First-principles data

Formula	Space group	Functional	Elastic constant (C44) [GPa]	Elastic constant (C55) [GPa]	Elastic constant (C66) [GPa]	Elastic constant (C15) [GPa]	Elastic constant (C25) [GPa]	Elastic constant (C35) [GPa]
CoInNbS₃	P2₁/m, No. 11	DFT (r2SCAN)	34.9	24.4	15.2	8.7	3.4	29.7